DFT results

Within r2SCAN, Ti2H in Pmmm, No. 47 (remark: the magnetic order is undecided) is found to have a net magnetization of 0.00 μ_B/atom.